Simulation summary

tetragonal yttrium phosphide (Y5P4) in I4/m was studied in r2SCAN meta-GGA, where its theoretical bandgap equals 0.00 eV.